## Zn at the Σ13 (510)[001] symmetric tilt grain boundary in bcc Mo, substituting for Mo 1.3 Å from the boundary plane, one solute atom per 0.76 nm²
r²SCAN results
remark: this method missed its lab check
E_seg vs. substitutional solute in bulk Mo (E_seg < 0: segregation favored): -0.65 eV